formula  symmetry  system  experimental value  theory  result
rhombohedral Fe7O9F3  R3  -  -  r2SCAN+U  calculated smallest direct gap 1.86 eV
orthorhombic TlBr  Cmcm  -  TlBr (CsCl type, Pm-3m): cohesive energy 2.389 eV per atom; TlBr (Pm-3m): density 7.57 g/cm³ (single crystal, 293 K)  PBE  density 6.42 g cm⁻³; energy above the convex hull of competing phases 21 meV per atom; E_coh 2.55 eV/atom
Fe6ZnGa  Fm-3m  -  -  r²SCAN  atomic volume 12.1 Å³ per atom
La3Te4  I-43d  -  -  PBE  total magnetic moment per atom 0.00 μ_B/atom
rhombohedral Mn3CoSb2  R3m  -  -  r²SCAN  E_f -0.16 eV/atom
hexagonal Au2InGa2  P63/mmc  -  -  r²SCAN  total magnetic moment per atom 0.00 μ_B/atom
rhombohedral Ba2MnReO6  R-3m  -  -  r2SCAN+U  E_f -2.52 eV/atom
TaO2Br  Cmcm  -  -  r²SCAN  density 6.84 g cm⁻³; energy above the convex hull of competing phases -12 meV per atom; E_coh 6.25 eV/atom
cubic V7As  Im-3m  -  -  PBEsol  density 6.96 g cm⁻³; electronic DOS g(EF) 0.85 per eV per atom
cubic ScNbOs2  Fm-3m  (3 3 1) slab  -  r²SCAN  surface energy per unit area 2.96 J m⁻²
scheelite-type BaWO4  I41/a  -  -  DD-r2SCANH with spin-orbit coupling  calculated bandgap 7.86 eV
rhombohedral EuSeO3  R3c  -  -  r2SCAN+U, with Eu²⁺ and U = 5 eV  lowest-lying empty 4f level position calculated with r2SCAN + Hubbard U 11.7 eV; r2SCAN+U energy of the highest occupied 4f state 1.1 eV